Simulation summary

Within PBE+U, InFeTiO4 (Imma) is found to have a ΔHf of -2.3 eV per atom.
Within DFT (PBE), RuNiSi₄ (R3̄m, No. 166) (remark: doubtful: it includes the strain energy of another functional's geometry) is found to have a ΔHf of -0.3 eV per atom.
Within DFT (LDA), CsNO (Amm2, No. 38) is found to have a ΔHf of -0.5 eV per atom.
Within rSCAN, SrAl₂ZrO₆ (P4/mmm, No. 123) (remark: doubtful: it includes the strain energy of another functional's geometry) is found to have a ΔHf of -3.2 eV per atom.
Within PBE+U, Pt₂FeVO₆ (C2/c, No. 15) is found to have a ΔHf of -1.4 eV per atom.
NbCr4C5 (R-3m) was studied in MS2 (remark: doubtful: it includes the strain energy of another functional's geometry), where its ΔHf equals 0.1 eV per atom.
Sb₂Al₃As₅ (R3m, No. 160) was studied in DFT (PBE), where its ΔHf equals -0.2 eV per atom.
beta-Sn₃N₄ was studied in DFT (PBEsol) (remark: doubtful: it includes the strain energy of another functional's geometry), where its ΔHf equals 0.1 eV per atom.